{"formula": "the reaction Ta((CH3)3CNH2)(NH)* → Ta(NH)* + (CH3)3CNH2* on N-terminated ε-TaN(10-11)", "xc": "rev-vdW-DF2", "tantalum-nitrogen distance in the activated complex (bond being broken) [Å]": 3.50, "magnitude of the TS imaginary frequency with the slab atoms held fixed [cm⁻¹]": 148, "Bader charge on the adsorbate in the transition state (net) [e]": -0.31, "zero-point energy correction to the forward activation energy [eV]": -0.05}